DFT results

| compound | symmetry | functional | remark | calculated Eg^dir [eV] |
|---|---|---|---|---|
| Lu2Se2ClF | Cmcm | HSE06 | - | 3.52 |
| barium samarium tantalate | R-3 | HSE06 | 4f levels left out | 5.21 |